{"formula": "a-InGaZnO4 (6.9 OH/nm²)", "case": "surface Ga atom (bonded to 5 O; 1.8 Å below the surface's top heavy atom)", "xc": "PBEsol ΔSCF on r²SCAN+rVV10 geometries", "remark": "its lab check passed, but had no case like this; one small patch, and a learned potential made the glass; the surface is metastable, as it has a lower form", "Ga 2p3/2 binding energy shift relative to the substrate peak [eV]": 0.55}
{"formula": "β-Si3N4(0001) with 6.0 NH2 and 6.0 NH per nm²", "case": "Ga atom (in CH5GaN; bonded to N and C, and to 2 N of the surface) of the adsorbed product of the step N-GaMe2* + NH3 → N-GaMe(NH2)* + CH4 (earlier: GaMe3 binds at N-H and loses Me as CH4), coverage 0.67 per nm²", "xc": "r²SCAN ΔSCF on r²SCAN+rVV10 geometries", "remark": "not checked against measurements; the product may have lower forms", "Ga 2p3/2 binding energy shift relative to Ga bonded to 3 C in gas-phase trimethylgallium [eV]": -2.42, "initial-state part of the Ga 2p3/2 shift (relative to Ga bonded to 3 C in gaseous GaMe3) [eV]": -1.19, "final-state (screening) part of the Ga 2p3/2 shift (relative to Ga bonded to 3 C in gaseous GaMe3) [eV]": -1.23}
{"formula": "GaN(0001), with H on three in four of the top Ga atoms", "case": "surface Ga atom (bonded to 3 N; 0.5 Å below the surface's top heavy atom; one of 3 alike)", "xc": "r²SCAN ΔSCF on r²SCAN+rVV10 geometries", "remark": "its lab check passed, but had no case like this; the slab has an unscreened polarization field; the slab's own field lowers the top's lines by roughly 0.2 eV against the substrate's", "Ga 2p3/2 binding energy shift relative to the substrate peak [eV]": 0.66, "initial-state term of ΔEB(Ga 2p3/2) relative to the substrate line [eV]": 0.61}
{"formula": "α-cristobalite SiO2 (101) with silanol number αOH = 4.9 nm⁻² (single silanols)", "case": "Ga atom (in C4H10Ga; bonded to 2 C, and to 2 O of the surface) of the adsorbed product of the step O-H* + GaEt3 → O-GaEt2* + C2H6, surface coverage 0.61 nm⁻²", "xc": "r²SCAN ΔSCF on r²SCAN+rVV10 geometries", "remark": "not checked against measurements; the product may have lower forms", "core-level Ga 2p3/2 binding-energy shift (relative to Ga bonded to 3 C in gaseous GaEt3) [eV]": -0.03, "initial-state part of the Ga 2p3/2 shift (relative to Ga bonded to 3 C in gaseous GaEt3) [eV]": 0.38, "final-state (screening) part of the Ga 2p3/2 shift (relative to Ga bonded to 3 C in gaseous GaEt3) [eV]": -0.41}
{"formula": "bare m-HfO2(-111) surface", "case": "Ga atom (bonded to 3 C, and to O of the surface) of intact adsorbed GaMe3, surface coverage 0.76 nm⁻²", "xc": "r²SCAN ΔSCF on r²SCAN+rVV10 geometries", "remark": "not checked against measurements", "Ga 2p3/2 binding energy shift relative to Ga bonded to 3 C in gas-phase trimethylgallium [eV]": -1.81, "initial-state part of the Ga 2p3/2 shift (relative to Ga bonded to 3 C in gaseous GaMe3) [eV]": -0.56, "final-state (screening) part of the Ga 2p3/2 shift (relative to Ga bonded to 3 C in gaseous GaMe3) [eV]": -1.25}
{"formula": "pristine GaAs (110) facet", "case": "surface Ga atom (bonded to 3 As, and to O of the adsorbate; 0.5 Å below the adsorbate-free surface's top heavy atom) beside intact adsorbed MeOH, surface coverage 0.74 nm⁻²", "xc": "HSE06 ΔSCF on r²SCAN+rVV10 geometries", "remark": "its lab check passed, but had no case like this", "Ga 2p3/2 binding energy shift relative to the substrate peak [eV]": 0.20}
{"formula": "bare Si(100), with buckled dimers (p(2×2))", "case": "Ga atom (bonded to 3 C, and to Si of the surface) of intact adsorbed GaEt3, coverage 0.85 per nm²", "xc": "r²SCAN ΔSCF on r²SCAN+rVV10 geometries", "remark": "not checked against measurements; at best metastable, as a reacted form is lower", "core-level Ga 2p3/2 binding-energy shift (relative to Ga bonded to 3 C in gaseous GaEt3) [eV]": -2.32, "initial-state part of the Ga 2p3/2 shift (relative to Ga bonded to 3 C in gaseous GaEt3) [eV]": -0.07, "final-state (screening) part of the Ga 2p3/2 shift (relative to Ga bonded to 3 C in gaseous GaEt3) [eV]": -2.25}
{"formula": "bare (010)-oriented β-Ga2O3 surface", "case": "surface Ga atom (bonded to 3 O, and to S of the adsorbate; level with the adsorbate-free surface's top heavy atom; one of 2 alike) beside reacted EtSH (split into C2H5S (on Ga) and H (on O)), surface coverage 0.73 nm⁻²", "xc": "PBEsol ΔSCF on r²SCAN+rVV10 geometries", "remark": "its lab check passed, but had no case like this; the surface is metastable, as it has a lower form; other products may be lower", "Ga 2p3/2 binding energy shift relative to the substrate peak [eV]": -0.11}
{"formula": "bare TiSi2 (001) substrate (C54 phase)", "case": "Ga atom (in C4H10Ga; bonded to 2 C, and to 2 Si and 2 Ti of the surface) of reacted GaEt3 (split into C4H10Ga (on Si and Ti) and C2H5 (on Si and Ti)), surface coverage 0.64 nm⁻²", "xc": "PBEsol ΔSCF on r²SCAN+rVV10 geometries", "remark": "not checked against measurements; the thin slab distorts; the surface is metastable, as it has a lower form; other products may be lower", "core-level Ga 2p3/2 binding-energy shift (relative to Ga bonded to 3 C in gaseous GaEt3, after adding the adsorbate-free surface's work function) [eV]": -2.29}
{"formula": "p(2×2) asymmetric-dimer reconstruction of clean Ge(100)", "case": "Ga atom (in C2H6Ga; bonded to 2 C, and to Ge of the surface) of reacted GaMe3 (split into C2H6Ga (on Ge) and CH3 (on Ge)), surface coverage 0.78 nm⁻²", "xc": "r²SCAN ΔSCF on r²SCAN+rVV10 geometries", "remark": "not checked against measurements; other products may be lower", "Ga 2p3/2 binding energy shift relative to Ga bonded to 3 C in gas-phase trimethylgallium [eV]": -1.36, "initial-state part of the Ga 2p3/2 shift (relative to Ga bonded to 3 C in gaseous GaMe3) [eV]": 1.15, "final-state (screening) part of the Ga 2p3/2 shift (relative to Ga bonded to 3 C in gaseous GaMe3) [eV]": -2.51}
{"formula": "(111) surface of iridium with 25% of its fcc hollows occupied by oxygen in a 2×2 superstructure", "case": "Ga atom (bonded to 3 C, and to O of the surface) of intact adsorbed GaEt3, surface coverage 0.98 nm⁻²", "xc": "RPBE ΔSCF on r²SCAN+rVV10 geometries", "remark": "not checked against measurements; at best metastable, as a reacted form is lower", "core-level Ga 2p3/2 binding-energy shift (relative to Ga bonded to 3 C in gaseous GaEt3, after adding the adsorbate-free surface's work function) [eV]": -1.60}
{"formula": "gaseous triisopropylgallium (Ga(iPr)3)", "case": "Ga atom (bonded to 3 C), free molecule", "xc": "HSE06 ΔSCF on r²SCAN+rVV10 geometries", "remark": "its lab check passed, but lacked some of these elements", "Ga 2p3/2 binding energy shift relative to Ga bonded to 3 C in gas-phase trimethylgallium [eV]": -0.63}
{"formula": "a-Al2O3 with F coverage of 7.2 nm⁻²", "case": "Ga atom (bonded to 3 C, and to O of the surface) of intact adsorbed GaMe3, surface coverage 0.90 nm⁻²", "xc": "HSE06 ΔSCF on r²SCAN+rVV10 geometries", "remark": "not checked against measurements; one small patch, and a learned potential made the glass; the surface is metastable, as it has a lower form; at best metastable, as a reacted form is lower; a bond of the surface opens", "Ga 2p3/2 binding energy shift relative to Ga bonded to 3 C in gas-phase trimethylgallium [eV]": 0.96}
{"formula": "pristine NiAl (110) facet", "case": "Ga atom (in C4H10Ga; bonded to 2 C, and to 2 Ni and Al of the surface) of reacted GaEt3 (split into C4H10Ga (on Al and Ni) and C2H5 (on Al and Ni)), surface coverage 1.08 nm⁻²", "xc": "r²SCAN ΔSCF on r²SCAN+rVV10 geometries", "remark": "not checked against measurements; other products may be lower", "core-level Ga 2p3/2 binding-energy shift (relative to Ga bonded to 3 C in gaseous GaEt3, after adding the adsorbate-free surface's work function) [eV]": -1.90, "initial-state part of the Ga 2p3/2 shift (relative to Ga bonded to 3 C in gaseous GaEt3, after adding the adsorbate-free surface's work function) [eV]": 1.02, "final-state (screening) part of the Ga 2p3/2 shift (relative to Ga bonded to 3 C in gaseous GaEt3, after adding the adsorbate-free surface's work function) [eV]": -2.92}
{"formula": "Mo(110), with half a layer of O in threefold hollows (2×1)", "case": "Ga atom (bonded to 3 C, and to O of the surface) of intact adsorbed GaMe3, coverage 0.89 per nm²", "xc": "RPBE ΔSCF on r²SCAN+rVV10 geometries", "remark": "not checked against measurements; at best metastable, as a reacted form is lower", "core-level Ga 2p3/2 binding-energy shift (relative to Ga bonded to 3 C in gaseous GaMe3, after adding the adsorbate-free surface's work function) [eV]": -1.56}